Task: estimate the DFT-r2SCAN result for ordered In0.75Ga0.25Sb0.25As0.75 (space group Amm2) (remark: without LO-TO splitting).
Answer: highest Γ-point phonon frequency 231 cm^-1

Q: What does PET-OMat-S (machine-learned potential) give for MgLaAuGa (space group F-43m) (remark: without LO-TO splitting)?
A: The highest Γ-point phonon frequency is 169 cm^-1.

Task: estimate the DFT-r2SCAN result for MgTiRhIn (space group F-43m) (remark: without LO-TO splitting).
Answer: highest Γ-point phonon frequency 313 cm^-1

Q: What does DFT-PBEsol give for HgSn3Te3Se (space group Amm2) (remark: without LO-TO splitting)?
A: The highest Γ-point phonon frequency is 138 cm^-1.

Q: What does SevenNet-l3i5 (machine-learned potential) give for Mo2TiSi3 (space group Amm2) (remark: without LO-TO splitting)?
A: The highest Γ-point phonon frequency is 384 cm^-1.

Task: estimate the PET-OMat-S (machine-learned potential) result for ZrCu2Ni2Ga (space group Imm2) (+1% biaxial strain in the (001) plane, other dimensions held) (remark: without LO-TO splitting).
Answer: highest Γ-point phonon frequency 346 cm^-1

Q: What does DFT-PBEsol give for TaTi4Al5 (space group P4/mmm) (remark: without LO-TO splitting)?
A: The highest Γ-point phonon frequency is 318 cm^-1.

Q: What does MEAM (force field) give for rock salt titanium monocarbide (remark: without LO-TO splitting)?
A: The highest Γ-point phonon frequency is 695 cm^-1.